First-principles data

Within r2SCAN+D3(BJ)-ATM, Y2MgF8 (C2/m, monoclinic) (-1.5% uniaxial strain along [010]) (remark: without LO-TO splitting) is found to have a highest phonon wavenumber at q = 0 (without LO–TO splitting) of 607 cm^-1.

Rb4AuI2Cl (P2/m) was studied in SevenNet-l3i5+D3(BJ) (machine-learned potential), where its V/N equals 44 A^3/atom.